When GaCu4Pt in P-3m1, no. 164 is calculated with r²SCAN, the D(E_F) with spin-orbit interaction is 0.33 per eV per atom. When AuNi3C in Pm-3m, no. 221 is calculated with r²SCAN, the average atomic basin volume of nickel from Bader analysis is 9.7 Å3, the average atomic basin volume of gold from Bader analysis is 18.2 Å3 and the average atomic basin volume of carbon from Bader analysis is 8.1 Å3. We ran r²SCAN on Nb12VSn3 in Pmmm and found that its DOS at the Fermi level is 0.98 per eV per atom. We ran r²SCAN on Au5Ag5Mg2 in C2/m, no. 12 and found that its interband part of Im ε(ω) at a photon energy of 0.5 eV is 101, its interband part of Im ε(ω) at a photon energy of 0.75 eV is 64, its interband part of Im ε(ω) at a photon energy of 1 eV is 29, its interband part of Im ε(ω) at a photon energy of 1.25 eV is 16, its interband part of Im ε(ω) at a photon energy of 1.5 eV is 9.7 and its interband part of Im ε(ω) at a photon energy of 2 eV is 4.6.